## ScZrIn (space group I4mm)
r2SCAN+D3(BJ) results
D(E) averaged from about 0.2 eV below to about 0.2 eV above E_F: 0.650 states/eV per atom
average Fermi velocity: 3.678 10⁵ m/s

## Ti4Fe2As3, (010) film, about 11 Å thick ({10-10} on the underlying hexagonal axes)
GGA-PBEsol results
D(E) averaged from about 0.2 eV below to about 0.2 eV above E_F: 0.902 states/eV per atom
spin polarisation near the Fermi level: -22.73 %
largest local magnetic moment (spin contribution): 2.342 Bohr magnetons

## Zr8N3O2 (space group C2/m), (110) surface, 16.5 Å film
vdW-DF3-opt2 results
D(E) averaged from about 0.2 eV below to about 0.2 eV above E_F: 0.658 states/eV per atom

## (10-10) hexagonal Rh3Ru surface (space group P63/mmc, #194), 9.3 Å thin film
HISS results
remark: doubtful
D(E) averaged from about 0.2 eV below to about 0.2 eV above E_F: 0.995 states/eV per atom

## (110) tetragonal CoFe2Ni4 surface (space group I4/mmm, #139), 5.2 Å thin film
GGA-PBEsol results
D(E) averaged from about 0.2 eV below to about 0.2 eV above E_F: 1.420 states/eV per atom
spin polarisation near the Fermi level: -68.47 %
largest local magnetic moment (spin contribution): 2.939 Bohr magnetons

## (11-20) trigonal CCrNW surface (space group P3m1, #156), 7.0 Å thin film
SCAN+rVV10 results
D(E) averaged from about 0.2 eV below to about 0.2 eV above E_F: 0.419 states/eV per atom

## (001) tetragonal Ag5Pd4 surface (space group I4/mmm, #139), 6.0 Å thin film
SOGGA results
remark: doubtful
D(E) averaged from about 0.2 eV below to about 0.2 eV above E_F: 0.661 states/eV per atom

## hexagonal PdYZn (space group P-62m, #189)
HSE results
D(E) averaged from about 0.2 eV below to about 0.2 eV above E_F: 0.612 states/eV per atom